Computed values

r2SCAN meta-GGA predicts that Hf4Co in #87 has a principal component of the electric field gradient at the hafnium site of 9.37 ×10²¹ V/m², an asymmetry parameter of the electric field gradient at Hf of 0.72, a modulus of the hafnium nuclear quadrupole coupling e²Qq/h of 764 MHz, a highest Hf NQR frequency of 155 MHz, a principal component of the electric field gradient at the cobalt site of -1.46 ×10²¹ V/m² and an asymmetry parameter of the electric field gradient at Co of 0.76.
r2SCAN meta-GGA gives Sc4Nb2Al3C3 in #15 a principal component of the electric field gradient at the niobium site of 3.51 ×10²¹ V/m², an asymmetry parameter of the electric field gradient at Nb of 0.67, a modulus of the niobium nuclear quadrupole coupling e²Qq/h of 27.1 MHz and a highest Nb NQR frequency of 4.35 MHz.
r2SCAN+rVV10 predicts that SbSe in #44 has a principal component of the electric field gradient at the antimony site of -24.7 ×10²¹ V/m², an asymmetry parameter of the electric field gradient at Sb of 0.36, a modulus of the antimony nuclear quadrupole coupling e²Qq/h of 324 MHz, a highest Sb NQR frequency of 94.9 MHz, a principal component of the electric field gradient at the selenium site of -34.9 ×10²¹ V/m² and an asymmetry parameter of the electric field gradient at Se of 0.16.
r2SCAN meta-GGA predicts that Cu6Zn6In in Immm has a principal component of the electric field gradient at the indium site of -1.68 ×10²¹ V/m², an asymmetry parameter of the electric field gradient at In of 0.59, a modulus of the indium nuclear quadrupole coupling e²Qq/h of 31.4 MHz and a highest In NQR frequency of 5.08 MHz.
r2SCAN meta-GGA predicts that Ba2AlRuO6 in #166 has a principal component of the electric field gradient at the ruthenium site of 0.061 ×10²¹ V/m², an asymmetry parameter of the electric field gradient at Ru of 0.00, a modulus of the ruthenium nuclear quadrupole coupling e²Qq/h of 0.674 MHz and a highest Ru NQR frequency of 0.202 MHz.
r2SCAN meta-GGA predicts that YSc2MgGa4 in #166 has a principal component of the electric field gradient at the magnesium site of 0.47 ×10²¹ V/m², an asymmetry parameter of the electric field gradient at Mg of 0.00, a modulus of the magnesium nuclear quadrupole coupling e²Qq/h of 2.25 MHz and a highest Mg NQR frequency of 0.675 MHz.
r2SCAN meta-GGA gives SrMnGe2 in #11 a principal component of the electric field gradient at the strontium site of -2.06 ×10²¹ V/m², an asymmetry parameter of the electric field gradient at Sr of 0.86, a modulus of the strontium nuclear quadrupole coupling e²Qq/h of 15.2 MHz, a highest Sr NQR frequency of 2.38 MHz, a principal component of the electric field gradient at the manganese site of 1.00 ×10²¹ V/m² and an asymmetry parameter of the electric field gradient at Mn of 0.69.
r2SCAN meta-GGA gives YSc2Ag in #99 a principal component of the electric field gradient at the yttrium site of -3.20 ×10²¹ V/m², an asymmetry parameter of the electric field gradient at Y of 0.00, a principal component of the electric field gradient at the silver site of -4.26 ×10²¹ V/m² and an asymmetry parameter of the electric field gradient at Ag of 0.00.
r2SCAN+rVV10 gives BaSrZnSe3 in #62 a principal component of the electric field gradient at the barium site of -6.10 ×10²¹ V/m², an asymmetry parameter of the electric field gradient at Ba of 0.69, a modulus of the barium nuclear quadrupole coupling e²Qq/h of 34.8 MHz, a highest Ba NQR frequency of 18.7 MHz, a principal component of the electric field gradient at the strontium site of -1.96 ×10²¹ V/m² and an asymmetry parameter of the electric field gradient at Sr of 0.72.
r2SCAN+rVV10 predicts that tantalum diselenide in #166 has a principal component of the electric field gradient at the tantalum site of -17.6 ×10²¹ V/m², an asymmetry parameter of the electric field gradient at Ta of 0.00, a modulus of the tantalum nuclear quadrupole coupling e²Qq/h of 1352 MHz, a highest Ta NQR frequency of 290 MHz, a principal component of the electric field gradient at the selenium site of -1.96 ×10²¹ V/m² and an asymmetry parameter of the electric field gradient at Se of 0.00.
r2SCAN+rVV10 gives C12H12Br4O2 in #15 a principal component of the electric field gradient at the oxygen site of -18.9 ×10²¹ V/m², an asymmetry parameter of the electric field gradient at O of 0.96, a modulus of the oxygen nuclear quadrupole coupling e²Qq/h of 11.7 MHz and a highest O NQR frequency of 3.11 MHz.
r2SCAN+rVV10 gives guanine (C5H5N5O) in P21/c a principal component of the electric field gradient at the oxygen site of -12.2 ×10²¹ V/m², an asymmetry parameter of the electric field gradient at O of 0.86, a modulus of the oxygen nuclear quadrupole coupling e²Qq/h of 7.56 MHz and a highest O NQR frequency of 2.05 MHz.